Calculated properties

Within PBEsol, AuPdPt2Sr8 [P-1] is found to have an isotropic aggregate VP of 2.358 km s⁻¹, a S-wave velocity of the polycrystalline material of 1.214 km s⁻¹ and a Debye temperature derived from elastic moduli of 120.1 K.